First-principles data

crystal & space group & functional & remark & result \\
\hline
TiNbTa4C6 & #12 & DFT-PBEsol & - & volume 11 Å³/atom \\
TiCr2Mn & #216 & DFT-PBEsol & - & elastic constant C44 66.39 GPa; Poisson's ratio (Hill average) 0.325; longitudinal speed of sound in a polycrystal 7.054 km/s; transverse speed of sound in a polycrystal 3.590 km/s; elastic Debye temperature 525.8 K \\
Sc2HfP2 & #71 & DFT-r2SCAN & - & volume 21 Å³/atom \\
CaNiSn2Ge & I4mm & MACE-MPA-0 (machine-learned potential) & - & elastic constant C44 16.10 GPa; Poisson's ratio (Hill average) 0.358; longitudinal speed of sound in a polycrystal 3.730 km/s; transverse speed of sound in a polycrystal 1.754 km/s; elastic Debye temperature 208.1 K \\
CaMgVI6 & #149 & rVV10 & - & bulk modulus 19 GPa \\
In4AlAs3Sb2 & #160 & TM & - & computed band gap 0.0 eV \\
ZrTiCu & #107 & DFT-HSE06 & - & computed band gap 0.0 eV \\
FePtO3 & #148 & DFT-r2SCAN & not the ground state & computed band gap 0.0 eV \\